Simulation summary

Calculations on I3InO9 [P63, No. 173] with HSE03 yield a calculated smallest valence-to-conduction band gap at the same k-point of 4.347 eV.